When CdCo₂SiO₆ (P3̄m1, No. 164) is calculated with GGA-PBE, the density of states within about 0.2 eV of the Fermi energy is 0.478 states/eV per atom.

We ran GGA-PBEsol on KSnS2 (R-3m) (+3% uniaxial strain along [0001], other dimensions held) and found that its density of states within about 0.2 eV of the Fermi energy is 0.730 states/eV per atom, its mean Fermi velocity ⟨vF⟩ is 2.577 10⁵ m/s, its E_strain is 4.464 meV atom⁻¹ and its uniaxial stress (tension positive) is 2.059 GPa.

We ran GGA-PBEsol on KLaZrNbO₆ (F4̄3m, No. 216) (at a pressure of 2.5 GPa) and found that its density of states within about 0.2 eV of the Fermi energy is 0.237 states/eV per atom.

We ran LDA on Ti₂W₂Cu (Cm, No. 8) (under uniaxial strain of +1% in the [010] direction) and found that its density of states within about 0.2 eV of the Fermi energy is 1.017 states/eV per atom.

We ran GGA-PBEsol on AuLiGa (F-43m) (on the lattice of AuZnGa) and found that its density of states within about 0.2 eV of the Fermi energy is 0.430 states/eV per atom, its mean Fermi velocity ⟨vF⟩ is 8.743 10⁵ m/s, its polycrystalline shear modulus in the Voigt-Reuss-Hill approximation is 4.58 GPa, its polycrystalline Young's modulus (Hill) is 13.42 GPa, its elastic constant C11 is 69.20 GPa and its elastic constant C12 is 59.60 GPa.

When LaYCu2Sb4 (P4mm) (+2.4% biaxial strain in the (110) plane) is calculated with r²SCAN+rVV10, the density of states within about 0.2 eV of the Fermi energy is 0.273 states/eV per atom and the average in-plane normal stress (+ tensile, − compressive) is 3.355 GPa.

When PdNiGeSi (Pm, No. 6) is calculated with LDA, the density of states within about 0.2 eV of the Fermi energy is 0.256 states/eV per atom.

We ran r²SCAN on HfZr₂TiN₄ (C2/m, No. 12) (under uniaxial strain of +2% in the [001] direction) and found that its density of states within about 0.2 eV of the Fermi energy is 0.367 states/eV per atom, its E_strain is 4.873 meV atom⁻¹ and its uniaxial stress (tension positive) is 6.869 GPa.

We ran SCAN on WHfS₂Se₂ (P3m1, No. 156) and found that its density of states within about 0.2 eV of the Fermi energy is 0.146 states/eV per atom.

We ran r²SCAN on Co₃NiSi₄ (R3, No. 146) (at the lattice parameters of Co₃PtSi₄) and found that its density of states within about 0.2 eV of the Fermi energy is 0.417 states/eV per atom.

When EuSi2 (I41/amd) is calculated with GGA-PBE (remark: doubtful), the density of states within about 0.2 eV of the Fermi energy is 0.620 states/eV per atom and the spin polarisation in the vicinity of the Fermi level is 55.19 %.

We ran GGA-PBE on AgAl₄ (P6̄m2, No. 187) (under biaxial strain of -1% in the (112̄0) plane) and found that its density of states within about 0.2 eV of the Fermi energy is 0.369 states/eV per atom.